DFT results

pristine TiN (100) facet, N atom (bonded to 2 C and Ta; N-C 1.44 to 1.46 Å, N-Ta 2.05 Å) of intact adsorbed Ta(NMe2)5, coverage 0.86 per nm² / r²SCAN ΔSCF on r²SCAN+rVV10 geometries (remark: not checked against measurements) / initial-state part of the N 1s shift (relative to N bonded to 2 C and Ta in gaseous Ta(NMe2)5, 1.45, 1.45 and 2.04 Å from its heavy neighbours, after adding the adsorbate-free surface's work function) 0.56 eV
Si₃N₄ on polar GaN surfaces, Ga atom (bonded to 3 N at 1.86 to 1.88 Å; 0.0 Å from the defect's centre; 1.1 Å into the GaN from the interface at the Ga face (0001) of GaN) at a Ga dangling bond (backed by three N) (charge +1; 1.1 Å into the GaN from the interface at the Ga face (0001) of GaN) in a stack / r²SCAN ΔSCF on HSE06 geometries (remark: atoms' shifts narrowly missed their lab check; one small model of the interface) / core-level Ga 2p binding-energy shift (relative to the same atom without the defect) 1.30 eV
surface reaction MoCl₅* + H* → MoCl₄* + HCl* on the Si-terminated Mo₅Si₃(110) surface / harmonic transition-state theory on rev-vdW-DF2 (remark: this method missed its lab check on barriers; a bond is so stretched that an adsorbate may be little more than its pieces; only an estimate, as no saddle converged; further bonds break past the saddle) / log10 of the backward rate constant in s⁻¹ (300 °C, per site at unit coverages) 0.0
CCCHCHCHO(ads) → CHCHCHCC(ads) + O(ads) on the Cu(111) surface / harmonic transition-state theory on r²SCAN+rVV10//rev-vdW-DF2 (remark: the same calculation in rev-vdW-DF2 missed its lab check on barriers) / log10 of the forward rate constant in s⁻¹ (200 °C) -2.3 / log10 of the forward rate constant in s⁻¹ (300 °C) 0.2 / log10 of the forward rate constant in s⁻¹ (400 °C) 2.0 / log10 of the backward rate constant in s⁻¹ (300 °C, per site at unit coverages) 3.0
rutile titanium(IV) oxide (P4₂/mnm, no. 136), missing O atom, charge +1, spin 1/2, about Cs symmetry, nucleus: Ti with 6 O at 1.87 to 2.02 Å, 2.82 Å from the atom with the most spin / PBEsol on HSE06 geometries (remark: hardly checked against measurements for such a metal; the defect's images may have set the spin's place; much of the isotropic part may be the PAW potential's error; its structure isn't quite that of the measured centre; the orbital term is left out, and may be large) / isotropic ⁴⁷Ti hyperfine coupling a 4.62 MHz
cubic GaAs (gallium monoarsenide) (F4̄3m, no. 216), 1/2[11̄0](111) slip, in the shuffle set / r2SCAN (remark: not checked against measurements) / unstable stacking fault energy (also relaxed sideways) 1251 mJ/m² / fraction of the slip at the energy's maximum (also relaxed sideways) 0.5
antipolar orthorhombic (Pbca) HfO2 with Gd on 3.12% of the cation sites and F on 1.56% of the anion sites, stress-free, one quasi-random Hf31GdO63F cell / PBEsol (remark: not checked against measurements) / energy relative to the polar Pca21 phase -15.1 meV per formula unit
amorphous SiO2 with 4.1 OH per nm², C atom (in a molecule with no bond to the surface; bonded to 3 H and Si; one of 3 alike) of intact adsorbed SiMe3(NEt2), coverage 0.69 per nm² / r²SCAN ΔSCF on r²SCAN+rVV10 geometries (remark: not checked against measurements; one small patch, and a learned potential made the glass; the surface is metastable, as it has a lower form; at best metastable, as a reacted form is lower) / core-level C 1s binding-energy shift (relative to C bonded to 3 H and Si in gaseous SiMe3(NEt2)) -0.09 eV / initial-state part of the C 1s shift (relative to C bonded to 3 H and Si in gaseous SiMe3(NEt2)) 0.58 eV / final-state (screening) part of the C 1s shift (relative to C bonded to 3 H and Si in gaseous SiMe3(NEt2)) -0.67 eV
a-HfO₂ with an OH site density of 6.7 sites/nm², (cyclopentadienyl)tris(dimethylamido)hafnium adsorbed on a full inhibitor layer of aniline (bound by aniline + OH* → C6H6N* + H2O; 4.2 per nm²), 1.19 nm² cell / transition-state theory on ωB97M-V//r²SCAN+rVV10 (remark: not checked against measurements; one patch of a glass that a learned potential made; with estimated vibrations) / log10 of the rate constant of molecular desorption in s⁻¹ (150 °C) 10.3 / log10 of the rate constant of molecular desorption in s⁻¹ (250 °C) 12.0
intermediate in the gas-phase ligand-exchange reaction Nb(CH₃O)₅ + BH₃ → NbH(CH₃O)₄ + BH₂OCH₃, singlet, with both the old and the new bonds / PW6B95-D3(BJ)//ωB97X-D3(BJ) (remark: not checked against measurements) / enthalpy at 298 K relative to the separated reactants -145.2 kJ/mol
gas-phase dissociative ionization e⁻ + NbO(OMe)2 → Nb(OMe)2 + O⁺ + 2 e⁻ / CCSD(T)//ωB97X-D3(BJ) (remark: not checked against measurements; a large triples correction) / thermochemical threshold energy at 0 K 20.80 eV
reaction Cu(hfac)2* → Cu(hfac)* + hfac* on Al-terminated θ-CuAl2(001) precovered with 1.1 hfac per nm², 1.83 nm² cell, hfac: hexafluoroacetylacetonate / RPBE//rev-vdW-DF2 (remark: the layer rearranges into a higher form than its reference, and a lower one may exist; only an estimate, as no saddle converged) / energy of the transition state relative to the gas-phase reactant -1.56 eV / energy of the transition state less that on the clean surface, both relative to the gas 1.43 eV